According to r2SCAN meta-GGA, Co4GeB (#62) has a plasma energy ħω_p of 1.82 eV, a square root of the mean-square Fermi velocity of 1.67 ×10⁵ m/s, a ρ_0 × λ of 26.7 ×10⁻¹⁶ Ω m², a smallest intraband plasma frequency of 1.06 eV, a largest principal plasma frequency of 2.76 eV and a product of bulk resistivity and mean free path (ρ_0λ) along the optimal axis of 12.2 ×10⁻¹⁶ Ω m².
According to r2SCAN meta-GGA, Ba2Ir2In3Sn (#8) has a plasma energy ħω_p of 3.16 eV, a square root of the mean-square Fermi velocity of 4.82 ×10⁵ m/s, a ρ_0 × λ of 24.9 ×10⁻¹⁶ Ω m², a smallest intraband plasma frequency of 2.55 eV, a largest principal plasma frequency of 3.57 eV and a product of bulk resistivity and mean free path (ρ_0λ) along the optimal axis of 20.0 ×10⁻¹⁶ Ω m².
According to r2SCAN meta-GGA, NiIr2Zn (C2/m) has a plasma energy ħω_p of 5.50 eV, a square root of the mean-square Fermi velocity of 4.54 ×10⁵ m/s, a ρ_0 × λ of 8.66 ×10⁻¹⁶ Ω m², a smallest intraband plasma frequency of 3.61 eV, a largest principal plasma frequency of 6.48 eV and a product of bulk resistivity and mean free path (ρ_0λ) along the optimal axis of 6.82 ×10⁻¹⁶ Ω m².
According to r2SCAN+U, Sr3FeGe2O9 (#164) has a plasma energy ħω_p of 1.50 eV, a square root of the mean-square Fermi velocity of 2.30 ×10⁵ m/s, a ρ_0 × λ of 58.5 ×10⁻¹⁶ Ω m², a smallest intraband plasma frequency of 0.97 eV, a largest principal plasma frequency of 1.71 eV and a product of bulk resistivity and mean free path (ρ_0λ) along the optimal axis of 48.0 ×10⁻¹⁶ Ω m².